Computed values

With vdW-DF-cx, we obtain for Ba3MgZn2B3O9F3 (R3) (remark: doubtful: it includes the strain energy of another functional's geometry) an energy of mixing ΔE_mix (reference states: BaZnBO3F and BaMgBO3F, both in space group P-6) of -1.076 meV/atom.